Calculated properties

crystal & case & functional & remark & initial-state Bader charge of Hf (no core hole) [e] & atoms-in-molecules (AIM) charge on Hf with the core vacancy present and its charge counted [e] \\
\hline
bare monoclinic HfO2(001) & surface Hf atom (bonded to 4 O, and to N of the adsorbate; 0.8 Å below the adsorbate-free surface's top heavy atom) beside intact adsorbed pyridine, coverage 0.95 per nm² & r2SCAN on r2SCAN+rVV10 geometries & the surface is metastable, as it has a lower form; a bond of the surface opens & 2.54 & 2.69 \\